Simulation summary

EAM (force field) gives Ni3Cu5 (space group P2/m) (+1.5% biaxial strain in the (010) plane, other dimensions held) an E(ε) − E(0) of 5.590 meV/atom and a ⟨σ_∥⟩ (tension positive) of 4.980 GPa.

MACE-MPA-0 (machine-learned potential) predicts that monoclinic ordered Hf0.5Zr0.5NbO4 (space group Pm) (-0.75% axial strain in the [001] direction) has an E(ε) − E(0) of 0.180 meV/atom and a stress along the uniaxial loading direction (positive for tension) of -0.683 GPa.

DFT (PBE) predicts that orthorhombic Pt3Sn2Zn3 (space group Pmm2) (under biaxial strain of -1% in the (010) plane) (remark: doubtful) has an E(ε) − E(0) of 1.735 meV/atom.

SevenNet-0 (machine-learned potential) gives tetragonal AgNiSi4 (space group P4/mmm) (under biaxial strain of -1% in the (001) plane) an E(ε) − E(0) of 0.719 meV/atom and a ⟨σ_∥⟩ (tension positive) of -0.734 GPa.

SevenNet-l3i5 (machine-learned potential) predicts that orthorhombic Fe2MnNi7Pd2 (space group Pmm2) (uniaxial [010] strain of +1.6%, laterally clamped) has an E(ε) − E(0) of 2.241 meV/atom and a stress along the uniaxial loading direction (positive for tension) of 3.742 GPa.

PBE+D3(BJ) predicts that Janus SSeSn (space group P3m1) (under biaxial strain of +2.4% in the (0001) plane) has an E(ε) − E(0) of 10.24 meV/atom and a ⟨σ_∥⟩ (tension positive) of 2.731 GPa.

MACE-MPA-0 (machine-learned potential) gives a 2D slab of hafnium disulfide (uniaxial ΔL/L_0 = +1.5% along the in-plane direction orthogonal to a shortest lattice vector) an E(ε) − E(0) of 2.036 meV/atom and a uniaxial stress (tension positive) of 1.117 N/m.

RPBE gives InAlGa2N3P (space group Pm) (-3% biaxial strain in the (001) plane) an E(ε) − E(0) of 21.31 meV/atom and a ⟨σ_∥⟩ (tension positive) of -7.703 GPa.

DFT (PBEsol) gives tetragonal ordered Hf0.5Zr0.5O2 (space group P-4m2) (+1% axial strain in the [001] direction) an E(ε) − E(0) of 0.983 meV/atom and a stress along the uniaxial loading direction (positive for tension) of 2.739 GPa.

MACE-MPA-0 (machine-learned potential) predicts that Mg2TiGeO6 (space group R3) (+0.5% biaxial strain in the (0001) plane) has an E(ε) − E(0) of 0.630 meV/atom and a ⟨σ_∥⟩ (tension positive) of 1.947 GPa.

PET-OMAD-S (machine-learned potential) predicts that trigonal ordered Mo0.5W0.5N (space group P3m1) (under biaxial strain of +1% in the (10-10) plane) has an E(ε) − E(0) of 4.097 meV/atom and a ⟨σ_∥⟩ (tension positive) of 6.582 GPa.

MACE-MPA-0 (machine-learned potential) gives orthorhombic CoNi2Pd3 (space group Amm2) ((001) in-plane biaxial strain of +3%, no out-of-plane cell relaxation) an E(ε) − E(0) of 25.23 meV/atom and a ⟨σ_∥⟩ (tension positive) of 9.207 GPa.

DFT (PBE) gives alpha-quartz germanium dioxide (space group P3121) (under biaxial strain of -1.2% in the (0001) plane) an E(ε) − E(0) of 0.925 meV/atom and a ⟨σ_∥⟩ (tension positive) of -0.891 GPa.

DFT-LDA predicts that a 2D slab of ordered TiSTe0.75Se0.25 (+4.8% equibiaxial in-plane strain) has an E(ε) − E(0) of 28.58 meV/atom and a mean normal membrane stress (tension positive) of 2.991 N/m.

PET-OMat-S (machine-learned potential) gives trigonal BrPb2Sb (space group P3m1) ((0001) in-plane biaxial strain of +1.5%, no out-of-plane cell relaxation) an E(ε) − E(0) of 2.754 meV/atom and a ⟨σ_∥⟩ (tension positive) of 0.683 GPa.

r2SCAN+D3(BJ) gives trigonal ordered Hf0.8Zr0.2Se2 (space group P-3m1) (under biaxial strain of -0.8% in the (0001) plane) an E(ε) − E(0) of 1.606 meV/atom and a ⟨σ_∥⟩ (tension positive) of -1.216 GPa.

PET-OMat-S (machine-learned potential) gives KSbSe2 (space group P2/c) (+1.5% uniaxial strain along [001]) an E(ε) − E(0) of 0.831 meV/atom and a stress along the uniaxial loading direction (positive for tension) of 0.495 GPa.

PBE+D3(BJ) predicts that rhombohedral SSb2SeTe (space group R3m) (under biaxial strain of -1.5% in the (0001) plane) has an E(ε) − E(0) of 3.663 meV/atom and a ⟨σ_∥⟩ (tension positive) of -1.451 GPa.

MACE-MPA-0 (machine-learned potential) gives tetragonal KLaO6Ru2 (space group I-42m) ((001) in-plane biaxial strain of +1.5%, no out-of-plane cell relaxation) an E(ε) − E(0) of 5.841 meV/atom and a ⟨σ_∥⟩ (tension positive) of 4.830 GPa.

DFT (r2SCAN) predicts that tetragonal Si11Sn (space group P-4m2) (under biaxial strain of +3% in the (001) plane) has an E(ε) − E(0) of 19.10 meV/atom and a ⟨σ_∥⟩ (tension positive) of 4.649 GPa.

DFT (PBE) predicts that 4H-zinc sulfide (space group P63mc) (under biaxial strain of +1.6% in the (0001) plane) has an E(ε) − E(0) of 4.055 meV/atom and a ⟨σ_∥⟩ (tension positive) of 2.240 GPa.

PET-MAD-S 1.6 (machine-learned potential) predicts that Al3PAs2 (space group P3m1) (+1.5% biaxial strain in the (11-20) plane) has an E(ε) − E(0) of 4.791 meV/atom and a ⟨σ_∥⟩ (tension positive) of 2.252 GPa.

MACE-MPA-0 (machine-learned potential) gives trigonal MnSSeZn (space group P3m1) (under biaxial strain of -0.8% in the (0001) plane) an E(ε) − E(0) of 0.715 meV/atom and a ⟨σ_∥⟩ (tension positive) of -0.624 GPa.

DFT-LDA predicts that LiBaF3 (space group Pm-3m) (+4.5% shear strain between [110] and [001]) has an E(ε) − E(0) of 4.223 meV/atom and a shearing stress of 2.553 GPa.

PET-OMat-S (machine-learned potential) gives trigonal CHf6N5 (space group P-3m1) (+0.5% axial strain in the [1-100] direction) an E(ε) − E(0) of 0.320 meV/atom and a stress along the uniaxial loading direction (positive for tension) of 1.715 GPa.

PET-OMat-S+D3(BJ) (machine-learned potential) gives monoclinic GaInN6Sc4 (space group C2/m) (under biaxial strain of -3% in the (001) plane) an E(ε) − E(0) of 25.68 meV/atom and a ⟨σ_∥⟩ (tension positive) of -13.28 GPa.

DFT (PBE) predicts that trigonal Ge3Si8Sn (space group P3m1) (+1% axial strain in the [0001] direction) has an E(ε) − E(0) of 1.029 meV/atom and a stress along the uniaxial loading direction (positive for tension) of 1.518 GPa.

PBE+D3 gives cubic ordered In0.75Ga0.25As (space group P-43m) (+0.8% axial strain in the [111] direction) an E(ε) − E(0) of 0.358 meV/atom and a stress along the uniaxial loading direction (positive for tension) of 0.687 GPa.

non-SCC DFTB (tight binding) predicts that 2H-SiC (space group P63mc) (-0.75% biaxial strain in the (0001) plane) has an E(ε) − E(0) of 2.093 meV/atom and a ⟨σ_∥⟩ (tension positive) of -4.352 GPa.

DFT (PBEsol) gives CdMg3Sn2O8 (space group Imm2) (+0.75% shear strain between [010] and [100]) an E(ε) − E(0) of 0.082 meV/atom and a shearing stress of 0.281 GPa.

MACE-MPA-0 (machine-learned potential) gives Mg2Hg3Zn3S8 (space group P3m1) (+1% biaxial strain in the (0001) plane) an E(ε) − E(0) of 1.387 meV/atom and a ⟨σ_∥⟩ (tension positive) of 0.940 GPa.

rigid-ion Morse (force field) predicts that scandium aluminate perovskite (space group Pnma) (under biaxial strain of +2.4% in the (001) plane) has an E(ε) − E(0) of 14.37 meV/atom and a ⟨σ_∥⟩ (tension positive) of 9.675 GPa.